Calculated properties

Within r2SCAN+U, NaPbVF6 in P-31c is found to have a ⟨q$_{Bader}$⟩(Na) of 0.90 e, a ⟨q$_{Bader}$⟩(Pb) of 1.66 e, a ⟨q$_{Bader}$⟩(V) of 2.12 e and a ⟨q$_{Bader}$⟩(F) of -0.78 e.
Within r2SCAN+U shifted to the HSE06 gap, monoclinic LiNiO$_{2}$ in C2/m is found to have a n(0) of 2.37, a high-frequency relative permittivity of 5.60, an optical constant n at 589 nm of 2.60, a static electronic birefringence of 0.511, an optical anisotropy Δn (589 nm) of 0.584 and a lowest photon energy with direct absorption coefficient α$_{dir}$ ≥ 1 μm⁻¹ of 2.60 eV.
Within r2SCAN, orthorhombic Fe$_{3}$AuO in Cmcm is found to have a size of the spin moment per iron atom with spin-orbit interaction included of 3.11 μB, a size of the spin moment per oxygen atom with spin-orbit interaction included of 0.23 μB and a net spin moment with SOC of 9.62 μB per formula unit.
LuPS4 in P21/c was studied in r2SCAN+rVV10, where its single-crystal elastic constant C44 equals 17.3 GPa, its single-crystal elastic constant C55 equals 22.2 GPa, its single-crystal elastic constant C66 equals 10.0 GPa, its single-crystal elastic constant C15 equals -9.0 GPa, its single-crystal elastic constant C25 equals -4.8 GPa and its single-crystal elastic constant C35 equals -18.0 GPa.
monoclinic La$_{6}$Bi$_{2}$SbSe$_{3}$ in C2/m was studied in r2SCAN+rVV10 (remark: metallic, and in good metals electrons carry most of the heat), where its Pugh's ductility index (B/G) equals 1.82, its longitudinal elastic wave velocity (v$_{l}$) equals 3.97 km/s, its S-wave velocity V$_{S}$ equals 2.24 km/s, its average sound velocity equals 2.49 km/s, its Debye temperature equals 234 K and its κ$_{ph}$,min equals 0.47 W m-1 K-1.
orthorhombic C$_{22}$H$_{26}$O$_{6}$S in Amm2 was studied in r2SCAN+rVV10 shifted to the HSE06 gap, where its lowest photon energy with direct absorption coefficient α$_{dir}$ ≥ 1 μm⁻¹ equals 3.95 eV, its calculated absorption threshold measured from the band-gap energy equals 0.13 eV, its lowest photon energy with direct absorption coefficient α$_{dir}$ ≥ 10 μm⁻¹ equals 3.95 eV, its 589 nm absorption coefficient due to k-conserving transitions equals 0.00 per μm and its theoretical maximum power conversion efficiency of a 0.5 μm thick solar cell from direct absorption equals 0.0 %.
orthorhombic CsCe$_{2}$S$_{4}$ in Pnma was studied in r2SCAN+rVV10, where its average volume of cesium atoms by Bader partitioning equals 34.6 Å³, its average volume of cerium atoms by Bader partitioning equals 19.7 Å³ and its average volume of sulfur atoms by Bader partitioning equals 32.0 Å³.
Within r2SCAN+rVV10, hexagonal EuAgBi in P6$_{3}$/mmc is found to have a K$_{0}$ of 46 GPa.